Computed values

Pnma LaYO3(100) on Ia-3d Y3Al5O12(110); r²SCAN+rVV10; W_sep: 2.22 J m-2; interfacial dipole: -0.38 eV
GeO2(10-10) [P3121] on Li2O(111) [Fm-3m]; r²SCAN+rVV10; W_sep: 1.21 J m-2; interfacial dipole: 2.90 eV
Er(10-11) [P63/mmc] on Zr2Se(010) [Pnnm]; r²SCAN+rVV10; W_sep: 2.71 J m-2; shortest interatomic distance across the interface: 2.89 Å; contact potential difference Φ(Er) − Φ(Zr2Se): -0.48 eV
MgGeP2(101) [I-42d] on AgGaSe2(101) [I-42d], coincidence cell 3; r²SCAN+rVV10; W_sep: 0.91 J m-2; interfacial dipole: -0.54 eV
BaTiO3(100) [Amm2] on LiOH(001) [P4/nmm]; r²SCAN+rVV10; W_sep: 0.71 J m-2; interfacial dipole: 2.27 eV
I-42d SiO2(001) on Fm-3m PbS(100); r²SCAN+rVV10; W_sep: 0.62 J m-2; interfacial dipole: 1.03 eV
Au(111) on top of SiO2(111) (α-cristobalite structure); r²SCAN+rVV10 (remark: this method failed a lab check: a work of adhesion's change between two substrates); W_sep: 0.28 J m-2; work of adhesion (capped at twice the metal surface energy): 0.28 J m-2; vs experiment: Au on SiO2: work of adhesion 0.246 J/m² (1373 K, liquid metal, in high vacuum, sessile drop)
Si(100) [Fd-3m] on Cu3TaS4(100) [P-43m]; r²SCAN+rVV10; W_sep: 0.53 J m-2; interfacial dipole: -0.11 eV
SiO2(001) [P43212] on GaN(11-20) [P63mc]; r²SCAN+rVV10; W_sep: 1.97 J m-2; interfacial dipole: 0.85 eV
K2Se3(010) [Cmc21] on Cu3TaS4(100) [P-43m]; r²SCAN+rVV10; W_sep: 0.59 J m-2; interfacial dipole: -2.06 eV
Ta(110) on top of LaScO3(010) (orthorhombic perovskite type); r²SCAN+rVV10 (remark: this method failed a lab check: a work of adhesion's change between two substrates); W_sep: 1.63 J m-2; work of adhesion (capped at twice the metal surface energy): 1.63 J m-2; contact angle: 115 deg
BaMoO4(001) [I41/a] on Cu3NbS4(100) [P-43m]; r²SCAN+rVV10; W_sep: 0.48 J m-2; interfacial dipole: -1.45 eV
AlAs(100) [F-43m] on Ga2AsP(001) [P-4m2] [zincblende (100)], coincidence cell 4; r²SCAN+rVV10; W_sep: 2.78 J m-2
B4C(010) [Cm] on SnSe(100) [Pnma]; r²SCAN+rVV10; W_sep: 2.05 J m-2; interfacial dipole: 0.80 eV
Pmmn CuTe(001) on P63/mmc CuS(0001); r²SCAN+rVV10; W_sep: 0.39 J m-2; shortest interatomic distance across the interface: 3.19 Å; contact potential difference Φ(CuTe) − Φ(CuS): -1.15 eV
Cu3TaS4(110) [P-43m] on AlGaAs2(112) [P-4m2] [zincblende (110)]; r²SCAN+rVV10; W_sep: 0.74 J m-2; interfacial dipole: 1.52 eV
SiO2(100) [I-42d] on KTbS2(10-14) [R-3m]; r²SCAN+rVV10; W_sep: 0.55 J m-2; interfacial dipole: 2.00 eV
P42/mnm TaO2(100) on I41md NbAs(001); r²SCAN+rVV10 (remark: the work of separation and contact potential missed their lab checks); W_sep: 0.78 J m-2; contact potential difference Φ(TaO2) − Φ(NbAs): 0.23 eV
Cd(0001) [P63/mmc] on MgSc2S4(100) [Fd-3m]; r²SCAN+rVV10 (remark: this method failed a lab check: work of separation); W_sep: 0.55 J m-2
I4mm Pb2ZrTiO6(100) [perovskite (110)] on R3m BaTiO3(11-20); r²SCAN+rVV10; W_sep: 2.52 J m-2; interfacial dipole: -0.89 eV
MoS2(0001) [P63/mmc] on BiAlO3(11-20) [R3c]; r²SCAN+rVV10; W_sep: 0.28 J m-2; shortest interatomic distance across the interface: 3.26 Å; interfacial dipole: 0.06 eV
NbP(001) [I41md] on AuSn4(010) [Ccce]; r²SCAN+rVV10 (remark: the work of separation and contact potential missed their lab checks); W_sep: 1.53 J m-2; contact potential difference Φ(NbP) − Φ(AuSn4): 0.25 eV
AgInS2(101) [I-42d] on MgGeP2(101) [I-42d]; r²SCAN+rVV10; W_sep: 1.04 J m-2; interfacial dipole: 0.84 eV
AgLaOS(001) [P4/nmm] on ScN(100) [Fm-3m]; r²SCAN+rVV10; W_sep: 0.95 J m-2; interfacial dipole: 1.36 eV
SrS(100) [Fm-3m] on SiO2(001) [I-42d]; r²SCAN+rVV10; W_sep: 0.50 J m-2; interfacial dipole: -1.47 eV
CaTa4O11(10-12) [P6322] on ZnGeN2(100) [Pna21]; r²SCAN+rVV10; W_sep: 1.53 J m-2; interfacial dipole: -0.20 eV
Cu3NbS4(110) [P-43m] on Si3Ge(112) [P-4m2] [diamond structure (110)]; r²SCAN+rVV10; W_sep: 0.89 J m-2; interfacial dipole: 0.88 eV
BiAlO3(11-20) [R3c] on AlP(110) [F-43m]; r²SCAN+rVV10; W_sep: 2.09 J m-2
NbAs(001) [I41md] on Ni3Si(100) [Pm-3m]; r²SCAN+rVV10 (remark: the work of separation and contact potential missed their lab checks); W_sep: 4.20 J m-2; shortest interatomic distance across the interface: 2.31 Å; contact potential difference Φ(NbAs) − Φ(Ni3Si): -0.57 eV
Al(111) [Fm-3m] on Si(111) [Fd-3m]; r²SCAN+rVV10 (remark: this method failed a lab check: work of separation); W_sep: 1.91 J m-2
Ti(0001) on top of SiO2(101) (α-cristobalite structure); r²SCAN+rVV10 (remark: this method failed its lab check); W_sep: 1.71 J m-2; work of adhesion (capped at twice the metal surface energy): 1.71 J m-2; contact angle: 109 deg
Al3Sc(111) on TiC(110) (rock salt structure); r²SCAN+rVV10; W_sep: 3.56 J m-2; work of adhesion (capped at twice the metal surface energy): 2.99 J m-2; contact angle: 0 deg